Formula & Space group & Case & Method & Remark & Result \\
\hline
RuPdO4 & Cmmm & - & HISS & doubtful & calculated band gap 0.46 eV \\
In$_{4}$Al$_{2}$AsSb$_{5}$ & P3m1 & -1% biaxial strain in the (0001) plane & HSE06 & - & calculated smallest direct gap 0.311 eV; energy relative to the unstrained cell 2.222 meV/atom; mean in-plane stress, positive in tension -1.120 GPa \\